Calculated properties

GGA-PBE gives In6AlGaAs4Sb4 [Pm] (remark: doubtful: a reported test of magnetic order or of stability may not show what is said of it) a highest zone-centre vibration of the computed cell of 329.7 cm⁻¹.